Calculated properties

compound; case; method; mean distance moved by the anions relative to the cations [Å]; effective charge per anion over the polarization reversal path [e]
wz-AlN:Mg,Ta with 25% Mg and 12.5% Ta as percentages of all cation sites; (0001)-oriented film at +1% epitaxial strain, biaxial, one Al30Mg12Ta6N48 special quasirandom structure, uniform switching through the hexagonal layered (h-BN-type) phase; r²SCAN+rVV10; 1.090; -3.05